According to r²SCAN+rVV10, H2 adsorbed on a full inhibitor layer of (dimethylamino)trimethylsilane (bound by SiMe3(NMe2) + H* → SiC3H9* + C2H7N; 0.7 per nm²) on SiOCH model surface of methylated a-SiO₂ (2.8 Si-CH₃/nm², 1.4 OH/nm²) (1.45 nm² supercell) (remark: one patch of a glass that a learned potential made; the slab may have a lower form) has a shortest distance from the molecule's H to the surface's H of 2.80 Å and a net Bader charge of the adsorbed molecule of 0.00 e.